DFT results

At the r2SCAN on r2SCAN+rVV10 geometries level, a free-standing (001) film of 6 cation layers cut from tetragonal (P42/nmc) HfO2 (indexed on a 3.6 × 3.6 × 5.2 Å cell, at -1.5% biaxial strain, bare) (remark: not checked against measurements) shows a surface formation energy (mean of both faces, relative to the equally strained crystal) of 1.45 J m⁻², a ΔE vs. unstrained bulk m-phase (P21/c) of 556.6 meV per cation, an energy of the corresponding bulk at the same strain with respect to unstrained monoclinic (P21/c) bulk of 185.5 meV per cation and a magnitude of the vacuum-level step across the film of 0.00 eV.

At the LAK on r2SCAN geometries level, an O atom (bonded to 2 In, 1 Ga and 1 Zn at 1.92 to 2.38 Å) in non-crystalline In–Ga–Zn oxide with [In]:[Ga]:[Zn] = 1:1:2 (sample 3, generated by quenching, no defect introduced) (remark: such values missed their lab check; a learned potential made the glass) shows a ¹⁷O quadrupolar coupling constant C_Q of 2.06 MHz.

According to DFT-LDA, w-GaN:B with B at 16.7% of cation sites (zero stress, single Ga40B8N48 SQS, homogeneous polarization switching via the nonpolar h-BN-like phase) (remark: not checked against measurements) has a polarization switching barrier of 415.8 meV per formula unit and an E_reversed − E_initial (dopants fixed in place) of 2.5 meV per formula unit.

At the r2SCAN+rVV10 level, N2O on p(2×1)-O/Mo(110), 0.5 ML O in threefold hollows (undissociated, 0.89 molecules/nm²) (remark: at best metastable, as a reacted form is lower in r2SCAN+rVV10) shows a substrate deformation energy E_def,sub of 0.81 eV, an adsorbate contribution to the deformation energy of 3.61 eV, an interaction term of the adsorption energy, with adsorbate and surface in their deformed geometries of -5.52 eV, a nonlocal dispersion contribution to the adsorption energy of -0.32 eV, an adsorption-induced change in zero-point energy of 0.01 eV and a harmonic wavenumber of the highest-frequency adsorbate mode of 1103 cm-1.

At the scalar-relativistic r2SCAN level, an isolated system of one neutral cadmium atom and one neutral hafnium atom (lowest state found, V(r)/(Z_1Z_2e²/4πε_0r)) (remark: not checked against measurements; lacks spin-orbit coupling, which matters here) shows a ratio of the interatomic potential to the unscreened nuclear Coulomb repulsion at 1.8 Å of 0.000352, a ratio of the interatomic potential to the unscreened nuclear Coulomb repulsion at 2 Å of 0.000178, a ratio of the interatomic potential to the unscreened nuclear Coulomb repulsion at 2.2 Å of 8.23e-05, a ratio of the interatomic potential to the unscreened nuclear Coulomb repulsion at 2.4 Å of 2.5e-05, a ratio of the interatomic potential to the unscreened nuclear Coulomb repulsion at 2.6 Å of -4.71e-06 and a ratio of the interatomic potential to the unscreened nuclear Coulomb repulsion at 2.8 Å of -1.82e-05.

At the HSE06-D3(BJ)//r2SCAN+rVV10 level, the reaction Hf* + 4 F* + SiCl4(g) → Hf vacancy + HfF3Cl(g) + SiFCl3(g) at a top Hf atom (originally bonded to 6 F) on HfF4(100) (1.52 nm² slab cell) (remark: r2SCAN+rVV10 missed its lab check on which materials etch) shows an overall reaction energy per atom removed of 2.91 eV.

According to transition-state theory on r2SCAN+rVV10, the reaction Ru(EtCp)2 → Ru(EtCp)* + EtCp* (Ru(EtCp)2 = bis(ethylcyclopentadienyl)ruthenium) on bare (100) face of TiN (in-plane cell area 1.16 nm², pressure of the gas 10 Pa) (remark: this method missed its lab check on sticking probabilities; a structure isn't fully relaxed; its electronic state is in doubt; with estimated vibrations) has a log10 of the first-order pre-exponential factor for reaction of the adsorbed species in s⁻¹ at 250 °C of 13.2 and a log10 of the rate constant from the adsorbed state in s⁻¹ at 250 °C of -6.9.

At the transition-state theory on HSE06-D3(BJ)//r2SCAN+rVV10 level, the reaction O-H* + MoO2Cl2 → O-MoO2Cl* + HCl at a full inhibitor layer of trimethoxy(propyl)silane (bound by Si(nPr)(OMe)3 + H* → SiC5H13O2* + CH4O; 2.8 per nm²), less one molecule per cell, on amorphous SiO2 with 4.1 OH per nm² (1.45 nm² cell, gas at 10 Pa) (remark: not checked against measurements; one patch of a glass that a learned potential made; the slab has a lower form; with estimated vibrations) shows an Arrhenius activation energy of the reaction from the adsorbed state at 400 °C of 0.90 eV, a log10 of the rate constant from the adsorbed state in s⁻¹ at 400 °C of 6.5, a decadic logarithm of the reverse reaction rate constant, k in s⁻¹, at 400 °C of 7.4, an activation energy from the local Arrhenius slope for gaseous product desorption at 400 °C of 0.37 eV, a 400 °C desorption rate constant of the gaseous product, as log10(k/s⁻¹) of 12.6 and a log10 γ (γ = reaction probability per collision) at 400 °C of -4.5.

At the ωB97M-V/SMD//B3LYP-D4 level, the second transition state in the aqueous cleavage of the Si-C bond of SiF3-CH2SiH3 (a cluster model of SiC or SiCO) by water (3 further explicit waters, in pure water, associative path; at this point: H transfer) shows a Wiberg bond order (WBO) of the silicon–carbon bond to the leaving group of 0.75, an intrinsic atomic orbital partial charge on the central silicon atom of 1.92 e and a leaving-carbon IAO charge of -1.14 e.

According to r2SCAN-D4/SMD//B3LYP-D4, the aqueous cleavage of the Si-Ge bond of Si(GeH3)2F-GeH3 (a cluster model of SiGe) by HF (3 further explicit waters, etchant at 1 mol/L, associative path) (remark: this method missed its lab check; the change with temperature is unreliable; ωB97M-V's barriers for Ge and SiGe are far above those from measured etch rates) has a log10 of the reaction rate per bond in 1/s from the Eyring equation at 80 °C with 1 M etchant of 0.2.

At the HSE06 on r2SCAN geometries level, a Zn atom (bonded to 4 O; to 5 O without the defect; 3.56 Å from the defect) at an O vacancy holding two H (charge +2; as one H on metal and a hydroxyl; the missing O was bonded to 2 In and 1 Ga; nearest metals Ga at 1.9 Å, In at 2.0 Å, In at 2.3 Å, Ga at 3.3 Å and Zn at 3.6 Å) in amorphous InGaZnO4 quenched at 3 K/ps (remark: such values missed their lab check; a learned potential made the glass) shows a ⁶⁷Zn quadrupolar coupling constant C_Q of -27.2 MHz.

At the DFT (PBEsol) level, Mg-substituted m-phase HfO2 (P21/c) with a Mg cation fraction of 3.12% and a compensating O-vacancy fraction of 1.56% (Hf31MgO63 SQS supercell, one configuration, matched to the polar phase's (111) plane at 0% biaxial strain, own lowest-energy orientation) (remark: not checked against measurements; the monoclinic phase is strongly distorted) shows a shortest lattice parameter of the pseudocubic cell of 5.047 Å, an intermediate pseudocubic lattice parameter of 5.157 Å and a longest cell edge in the pseudocubic setting of 5.379 Å.